Compound, System, Functional, Remark, Result
amorphous Si3N4 surface with 4.3 NH2 nm⁻² and 4.3 NH nm⁻², "reaction N-H* + Ru(EtCp)(dmpd) → N-Ru(dmpd)* + EtCpH (Ru(EtCp)(dmpd) = (2,4-dimethylpentadienyl)(ethylcyclopentadienyl)ruthenium) at a full inhibitor layer of acetylacetone (enol) (bound by Hacac + NH2* → C5H7O2* + NH3; 3.4 per nm²), less one molecule per cell,, at a gas pressure of 10 Pa, in a 1.16 nm² simulation cell", transition-state theory on HSE06-D3(BJ)//r²SCAN+rVV10, not checked against measurements; a spectator ligand has slipped on or left its metal; crowded by its periodic images; its edge-sharing tetrahedra may be unusually reactive; one patch of a glass that a learned potential made; the slab has a lower form; with estimated vibrations, log10 of the rate constant from the adsorbed state in s⁻¹ at 250 °C -22.7
amorphous HfO2 with 6.7 OH per nm², "reaction O-[C6H15Si]* + HfCp(NMe2)3 → O-Hf(C5H5)(NMe2)2* + [C6H15Si]NMe2 (HfCp(NMe2)3 = (cyclopentadienyl)tris(dimethylamido)hafnium) at a full inhibitor layer of butyl(dimethylamino)dimethylsilane (bound by SiMe2(nBu)(NMe2) + H* → SiC6H15* + C2H7N; 2.5 per nm²), less one molecule per cell,, 1.19 nm² cell, gas at 10 Pa", transition-state theory on HSE06-D3(BJ)//r²SCAN+rVV10, "not checked against measurements; from a constrained structure, not a true saddle; one patch of a glass that a learned potential made; with estimated vibrations", log10 of the rate constant from the adsorbed state in s⁻¹ at 250 °C -27.1
clean Ru(0001), "reaction Hf(OtBu)4 → Hf(OtBu)3* + OtBu* (Hf(OtBu)4 = tetrakis(tert-butoxo)hafnium) at a full inhibitor layer of (dimethylamino)trimethylsilane (bound by SiMe3(NMe2) → SiC5H14N* + ½ H2; 1.9 per nm²), at a gas pressure of 10 Pa, in a 1.57 nm² simulation cell", transition-state theory on rev-vdW-DF2//r²SCAN+rVV10, "not checked against measurements; from a constrained structure, not a true saddle; the inhibitors move aside, over an unknown barrier; with estimated vibrations", log10 of the rate constant from the adsorbed state in s⁻¹ at 250 °C -14.4
a-SiO2 with an OH site density of 4.1 sites/nm², "reaction [C2F3O2]* + HfCl4 → Cl* + [C2F3O2]HfCl3 at a full inhibitor layer of CF3COOH (bound by CF3COOH + OH* → C2O2F3* + H2O; 3.4 per nm²), less one molecule per cell,, at a gas pressure of 10 Pa, in a 1.45 nm² simulation cell", transition-state theory on optB88-vdW//r²SCAN+rVV10, not checked against measurements; one patch of a glass that a learned potential made; the slab has a lower form; with estimated vibrations, log10 of the rate constant from the adsorbed state in s⁻¹ at 250 °C 1.3
a-TiO2 with an OH site density of 4.1 sites/nm², "reaction O-H* + HfCp(OMe)3 → O-Hf(OMe)3* + CpH (HfCp(OMe)3 = (cyclopentadienyl)trimethoxohafnium), at a gas pressure of 10 Pa, in a 1.46 nm² simulation cell", transition-state theory on rev-vdW-DF2//r²SCAN+rVV10, this method missed its lab check on sticking probabilities; a higher saddle may lie on the way; one patch of a glass that a learned potential made; with estimated vibrations, log10 of the rate constant from the adsorbed state in s⁻¹ at 250 °C 5.4
"TiN (100), bare", "reaction [CH3O]* + Ru(EtCp)2 → EtCp* + [CH3O]Ru(EtCp) (Ru(EtCp)2 = bis(ethylcyclopentadienyl)ruthenium) at a full inhibitor layer of trimethoxy(propyl)silane (bound by Si(nPr)(OMe)3 → SiC5H13O2* + CH3O*; 1.7 per nm²), at a gas pressure of 10 Pa, in a 1.78 nm² simulation cell", transition-state theory on rev-vdW-DF2//r²SCAN+rVV10, "not checked against measurements; from a constrained structure, not a true saddle; its electronic state is in doubt; with estimated vibrations", log10 of the rate constant from the adsorbed state in s⁻¹ at 250 °C -45.3
clean W(110), "reaction MoO2Cl2 → MoO2Cl2* (between the inhibitors) at a full inhibitor layer of pyridine (bound by pyridine → C5H4N* + ½ H2; 4.7 per nm²), at a gas pressure of 10 Pa, in a 1.48 nm² simulation cell", transition-state theory on optB88-vdW//r²SCAN+rVV10, "not checked against measurements; from a constrained structure, not a true saddle; the adsorbed precursor is ionized, so this holds only at about one per cell; the inhibitors move aside, over an unknown barrier; the top may be a constrained point on the way into the layer; with estimated vibrations", log10 of the rate constant from the adsorbed state in s⁻¹ at 400 °C 6.4
"NH2/NH3-terminated AlN(0001), with NH2 on 3/4 and NH3 on 1/4 of the topmost Al atoms", "reaction N-H* + HfCp2Cl2 → N-Hf(C5H5)Cl2* + CpH (with that N pulled off the surface, so that the unit has no bond to the surface; HfCp2Cl2 = dichlorobis(cyclopentadienyl)hafnium), at a gas pressure of 10 Pa, in a 1.00 nm² simulation cell", transition-state theory on HSE06-D3(BJ)//r²SCAN+rVV10, r2SCAN+rVV10 missed its lab check on sticking probabilities; a higher saddle may lie on the way; a lower path may exist; the polar slab has an unscreened field; with estimated vibrations, log10 of the rate constant from the adsorbed state in s⁻¹ at 250 °C -16.7
clean Mo(110), "reaction [C5H4N]* + Mo(NtBu)2(NMe2)2 → NMe2* + [C5H4N]Mo(NtBu)2(NMe2)* (Mo(NtBu)2(NMe2)2 = bis(tert-butylimido)bis(dimethylamido)molybdenum) at a full inhibitor layer of pyridine (bound by pyridine → C5H4N* + ½ H2; 4.6 per nm²), less one molecule per cell,, at a gas pressure of 10 Pa, in a 1.54 nm² simulation cell", transition-state theory on optB88-vdW//r²SCAN+rVV10, "not checked against measurements; from a constrained structure, not a true saddle; its electronic state is in doubt; with estimated vibrations", log10 of the rate constant from the adsorbed state in s⁻¹ at 250 °C -10.6
amorphous Al2O3 with 7.2 OH per nm², "reaction O-H* + Si3H8 → O-SiH2(SiH3)* + SiH4, 1.11 nm² cell, gas at 10 Pa", transition-state theory on HSE06-D3(BJ)//r²SCAN+rVV10, r2SCAN+rVV10 missed its lab check on sticking probabilities; a higher saddle may lie on the way; includes a surface proton's move; one patch of a glass that a learned potential made; other bonds change too; the slab has a lower form; with estimated vibrations, log10 of the rate constant from the adsorbed state in s⁻¹ at 250 °C 2.3
clean Cu(111), "reaction Ru(tmm)(CO)3 → Ru(tmm)(CO)2* + CO* (Ru(tmm)(CO)3 = tricarbonyl(trimethylenemethane)ruthenium) at a full inhibitor layer of methanesulfonic acid (bound by MeSO3H → CH3SO3* + ½ H2; 5.4 per nm²), less one molecule per cell,, at a gas pressure of 10 Pa, in a 1.48 nm² simulation cell", transition-state theory on optB88-vdW//r²SCAN+rVV10, "not checked against measurements; from a constrained structure, not a true saddle; the inhibitors move aside, over an unknown barrier; the reference layer relaxed to a lower form; with estimated vibrations", log10 of the rate constant from the adsorbed state in s⁻¹ at 250 °C -7.9
"amorphous Si2N2O surface terminated with 1.7 NH2, 3.4 OH and 3.4 NH groups per nm²", "reaction O-H* + Si3H8 → O-SiH2(SiH3)* + SiH4, at a gas pressure of 10 Pa, in a 1.18 nm² simulation cell", transition-state theory on rev-vdW-DF2//r²SCAN+rVV10, this method missed its lab check on sticking probabilities; its edge-sharing tetrahedra may be unusually reactive; one patch of a glass that a learned potential made; the slab has a lower form; with estimated vibrations, log10 of the rate constant from the adsorbed state in s⁻¹ at 250 °C -2.7